Calculated properties

| Crystal | Space group | System | Functional | Remark | Result |
|---|---|---|---|---|---|
| α-cristobalite SiO2(101) with 4.9 Q³ silanols/nm² | - | C atom (in C4H12N2P; bonded to 3 H and N; one of 4 alike) of the adsorbed product of the step O-H* + P(NMe2)3 → O-P(NMe2)2* + HNMe2, coverage 0.61 × 10¹⁴ cm⁻² | r2SCAN ΔSCF on r2SCAN+rVV10 geometries | not checked against measurements; the product may have lower forms | core-level C 1s binding-energy shift (relative to C bonded to 3 H and N in gaseous P(NMe2)3) 0.54 eV; initial-state part of the C 1s shift (relative to C bonded to 3 H and N in gaseous P(NMe2)3) 0.98 eV; final-state (screening) part of the C 1s shift (relative to C bonded to 3 H and N in gaseous P(NMe2)3) -0.44 eV |
| adsorbate-free Cu (111) facet | - | C atom (in C4H12N2Ti; bonded to 3 H and N; C-N 1.44 Å; one of 3 alike) of the adsorbed product of the step Ti(NMe2)3* → Ti(NMe2)2* + NMe2* (earlier: Ti(NMe2)4 dissociates at its bond to NMe2), coverage 1.14 × 10¹⁴ cm⁻² | r2SCAN ΔSCF on r2SCAN+rVV10 geometries | not checked against measurements; the product may have lower forms | core-level C 1s binding-energy shift (relative to C bonded to 3 H and N in gaseous Ti(NMe2)4, a mean over 8 such atoms, after adding the adsorbate-free surface's work function) -0.20 eV; initial-state part of the C 1s shift (relative to C bonded to 3 H and N in gaseous Ti(NMe2)4, a mean over 8 such atoms, after adding the adsorbate-free surface's work function) 1.72 eV; final-state (screening) part of the C 1s shift (relative to C bonded to 3 H and N in gaseous Ti(NMe2)4, a mean over 8 such atoms, after adding the adsorbate-free surface's work function) -1.92 eV |
| hydroxylated bixbyite In2O3(111) surface with 3.4 bridging OH groups per nm² | - | C atom (in C2H3O2; bonded to 2 O and C) of the adsorbed product of the step OH* + AcOH → OAc* + H2O, coverage 0.56 × 10¹⁴ cm⁻² | PBEsol ΔSCF on r2SCAN+rVV10 geometries | not checked against measurements; the product may have lower forms; less sure, as electrons probably drifted into a level that the hole pulls down | ΔBE(C 1s) vs. C bonded to 2 O and C in AcOH(g) -2.33 eV |
| clean (101)-oriented anatase-type TiO2 surface | - | C atom (bonded to 3 H and Al; one of 2 alike) of intact adsorbed AlMe2(OiPr), coverage 0.86 × 10¹⁴ cm⁻² | PBEsol ΔSCF on r2SCAN+rVV10 geometries | not checked against measurements | ΔBE(C 1s) vs. C bonded to 3 H and Al in AlMe2(OiPr)(g) -1.15 eV |
| amorphous Al2O3 bearing 7.2 OH groups per square nanometer | - | C atom (bonded to 3 H and C) of intact adsorbed BuPO3H2, coverage 0.45 × 10¹⁴ cm⁻² | HSE06 ΔSCF on r2SCAN+rVV10 geometries | not checked against measurements; one small patch, and a learned potential made the glass; the surface is metastable, as it has a lower form | core-level C 1s binding-energy shift (relative to C bonded to 3 H and C in gaseous BuPO3H2) -0.76 eV |
| (2×2)-O/Ru(0001) (0.25 ML, hcp hollow) | - | C atom (in C2H6N; bonded to 3 H and N; C-N 1.47 Å) of the adsorbed product of the step Hf(NMe2)4 → Hf(NMe2)3* + NMe2*, coverage 0.99 × 10¹⁴ cm⁻² | PBEsol ΔSCF on r2SCAN+rVV10 geometries | not checked against measurements; the product may have lower forms | core-level C 1s binding-energy shift (relative to C bonded to 3 H and N in gaseous Hf(NMe2)4, a mean over 8 such atoms, after adding the adsorbate-free surface's work function) -0.38 eV |
| bare GaN (10-10) substrate | - | C atom (in CH3; bonded to 3 H, and to Ga of the surface) of reacted AlMe2Cl (split into CH3AlCl (on Ga and N) and CH3 (on Ga)), coverage 1.01 × 10¹⁴ cm⁻² | PBEsol ΔSCF on r2SCAN+rVV10 geometries | not checked against measurements; other products may be lower | C 1s core-electron binding energy shift (ΔCEBE) relative to C attached to 3 H and Al in an isolated (CH3)2AlCl molecule -1.79 eV |
| hydroxyl-terminated wurtzite ZnO(0001) with bridging OH at a surface density of 5.6 nm⁻² | - | C atom (in C2H3O2; bonded to 2 O and C) of the adsorbed product of the step OH* + AcOH → OAc* + H2O, coverage 0.92 × 10¹⁴ cm⁻² | r2SCAN ΔSCF on r2SCAN+rVV10 geometries | not checked against measurements; the slab has an unscreened polarization field; the product may have lower forms; less sure, as electrons probably drifted into a level that the hole pulls down | ΔBE(C 1s) vs. C bonded to 2 O and C in AcOH(g) -3.46 eV; relaxation contribution to the C 1s chemical shift, referenced to carbon bonded to 2 O and one C in the free AcOH molecule -1.99 eV |
| p(2×2) asymmetric-dimer phase of clean Si0.5Ge0.5(100) | - | C atom (bonded to H and 2 O) of intact adsorbed HCOOH, coverage 0.82 × 10¹⁴ cm⁻² | PBEsol ΔSCF on r2SCAN+rVV10 geometries | not checked against measurements; one random arrangement of the alloy; less sure, as electrons probably drifted into a level that the hole pulls down | ΔEb(C 1s) relative to the C site with bonds to H and 2 O in an isolated HCOOH molecule -2.72 eV |
| monoclinic ZrO2 | P21/c | C on O's site next to Ga on Zr's site, charge +1, on the O site with 3 Zr at 2.05 to 2.16 Å, atom: C with 2 O at 1.43 to 1.44 Å, 1 Ga at 1.89 Å and 1 Zr at 2.40 Å, part of the defect | r2SCAN ΔSCF | such values missed their lab check; less sure, as charge may have moved towards the hole | C 1s binding energy minus that of interstitial carbon in charge state +4 -6.71 eV; final-state relaxation contribution to the C 1s BE shift (reference: C interstitial at charge +4) -1.11 eV |
| bare β-Si3N4(0001) | - | C atom (bonded to 3 H and C; C-C 1.53 Å; one of 3 alike) of intact adsorbed W(NtBu)2(NMe2)2, coverage 0.67 per nm² | PBEsol ΔSCF on r2SCAN+rVV10 geometries | not checked against measurements; the surface is metastable, as it has a lower form; partly dissociated, with a bond stretched by over 18% | core-level C 1s binding-energy shift (relative to C bonded to 3 H and C in gaseous W(NtBu)2(NMe2)2) 0.17 eV |
| dimerized Si(100) (2×1) fully covered by OH/H pairs, one per dimer, with the OH groups in line along one side of the row | - | C atom (in a molecule with no bond to the surface; bonded to 3 H and Si; one of 3 alike) of intact adsorbed SiMe3(OMe), coverage 0.85 × 10¹⁴ cm⁻² | PBEsol ΔSCF on r2SCAN+rVV10 geometries | not checked against measurements; the surface is metastable, as it has a lower form | C 1s binding energy shift with respect to C bonded to 3 H and Si in gaseous methoxytrimethylsilane -0.36 eV |
| (-111)-oriented monoclinic HfO2 after surface hydroxylation (2.3 × 10¹⁴ terminal and 2.3 × 10¹⁴ bridging OH groups/cm²) | - | C atom (bonded to 3 H and N; one of 4 alike) of intact adsorbed SiH2(NMe2)2, coverage 0.76 × 10¹⁴ cm⁻² | HSE06 ΔSCF on r2SCAN+rVV10 geometries | not checked against measurements; a bond of the surface opens | core-level C 1s binding-energy shift (relative to C bonded to 3 H and N in gaseous SiH2(NMe2)2) -0.77 eV |
| clean Si-Co-Si trilayer-terminated CoSi2(111) | - | C atom (bonded to H, 2 C and Pt; one of 3 alike) of intact adsorbed Pt(MeCp)Me3, coverage 0.91 × 10¹⁴ cm⁻² | PBEsol ΔSCF on r2SCAN+rVV10 geometries | not checked against measurements | core-level C 1s binding-energy shift (relative to C bonded to H, 2 C and Pt in gaseous Pt(MeCp)Me3, a mean over 3 such atoms, after adding the adsorbate-free surface's work function) -0.29 eV |
| adsorbate-free W (110) facet | - | C atom (in C2H5; bonded to 3 H and C, and to W of the surface; one of 2 alike) of the adsorbed product of the step ZnEt* → Zn* + Et* (earlier: ZnEt2 dissociates at its bond to Et), coverage 0.88 × 10¹⁴ cm⁻² | PBEsol ΔSCF on r2SCAN+rVV10 geometries | not checked against measurements; the product may have lower forms | ΔBE (C 1s, adsorbate-free surface WF added) vs. C bonded to 3 H and C in DEZn gas -0.38 eV |
| SiO2/4H-SiC (polar faces, model 4) | - | C atom (bonded to 1 C at 1.64 Å and 3 Si at 1.91 to 1.94 Å; 1.5 Å from the defect's centre; 1.3 Å into the 4H-SiC from the interface at the Si face (0001) of 4H-SiC) at a regular C-C bond with added NH (charge 0; 0.1 Å into the 4H-SiC from the interface at the Si face (0001) of 4H-SiC) in a stack | HSE06 ΔSCF | atoms' shifts narrowly missed their lab check; one small model of the interface; a bond of the stack has broken; the named bond stays whole, and another breaks | ΔBE (C 1s, same atom, with defect minus without) -0.09 eV |
| bare Pd(111) | - | C atom (in CH3In; bonded to 3 H and In) of reacted InMe3 (split into CH3In (on Pd) and 2 × CH3 (on Pd)), coverage 0.95 per nm² | PBEsol ΔSCF on r2SCAN+rVV10 geometries | not checked against measurements; other products may be lower; a charge-transfer final state, so the main line may lie higher | EB(C 1s) + Φ(adsorbate-free surface) − EB(C 1s, C bonded to 3 H and In in gas-phase InMe3) -0.44 eV |
| AlN(0001) surface with three F atoms per four surface Al atoms | - | C atom (bonded to H, N and C; C-N 1.35 Å, C-C 1.38 Å) of intact adsorbed pyridine, coverage 1.00 × 10¹⁴ cm⁻² | HSE06 ΔSCF on r2SCAN+rVV10 geometries | not checked against measurements; the slab has an unscreened polarization field; a bond of the surface opens | C 1s binding energy shift with respect to C bonded to H, N and C in pyridine vapor 0.19 eV |
| zinc-blende GaAs | F-43m | C on As's site next to Se on As's site, charge 0, atom: C with 4 Ga at 2.02 to 2.06 Å, part of the defect | PBEsol ΔSCF on r2SCAN geometries | such values missed their lab check; one k-point can split like atoms by about 0.3 eV | C 1s core-level binding energy shift relative to substitutional C on the As site in charge state -1 0.27 eV |
| 4H-silicon carbide | - | Ti_Si–N_i complex, 4H polytype, charge -1, on the Si site with 4 C at 1.88 to 1.89 Å and the C site with 4 Si at 1.88 to 1.90 Å, atom: C with 1 N at 1.38 Å, 2 Si at 1.79 Å and 1 Ti at 2.06 Å, 1.4 Å from the defect | PBEsol ΔSCF on r2SCAN geometries | such values missed their lab check | C 1s BE shift referenced to the same crystallographic site in the pristine host -0.86 eV; C 1s core-level binding energy shift relative to the average over C sites in the perfect crystal -0.89 eV |
| adsorbate-free Mo (110) facet | - | C atom (bonded to O and 2 C, and to Mo of the surface; C-O 1.40 Å, C-C 1.46 to 1.51 Å, C-surface Mo 2.22 Å; one of 2 alike) of intact adsorbed Ru(acac)3, coverage 0.65 × 10¹⁴ cm⁻² | PBEsol ΔSCF on r2SCAN+rVV10 geometries | not checked against measurements; partly dissociated, with a bond stretched by over 18%; at best metastable, as a reacted form is lower | EB(C 1s) + Φ(adsorbate-free surface) − EB(C 1s of C bonded to 4 H in gas-phase CH4) -0.72 eV |
| bare amorphous InGaZnO4 | - | C atom (in a molecule with no bond to the surface; bonded to 3 H and Si; C-Si 1.90 Å) of intact adsorbed SiMe4, coverage 0.86 per nm² | PBEsol ΔSCF on r2SCAN+rVV10 geometries | not checked against measurements; one small patch, and a learned potential made the glass | core-level C 1s binding-energy shift (relative to C bonded to 3 H and Si in gaseous SiMe4) 0.39 eV |
| bare Rh(111) | - | C atom (bonded to O and 3 C) of intact adsorbed tBuOH, coverage 1.01 per nm² | RPBE ΔSCF on r2SCAN+rVV10 geometries | not checked against measurements | core-level C 1s binding-energy shift (relative to C bonded to O and 3 C in gaseous tBuOH, after adding the adsorbate-free surface's work function) -0.52 eV |
| bare Ge(100) p(2×2) surface with tilted dimers | - | C atom (in C4H10N; bonded to 2 H, N and C; one of 2 alike) of the adsorbed product of the step SiH2(NEt2)2 → SiH2(NEt2)* + NEt2*, coverage 0.78 × 10¹⁴ cm⁻² | HSE06 ΔSCF on r2SCAN+rVV10 geometries | not checked against measurements; the product may have lower forms | ΔBE C 1s vs. C bonded to 2 H, N and C in SiH2(NEt2)2(g) -1.05 eV |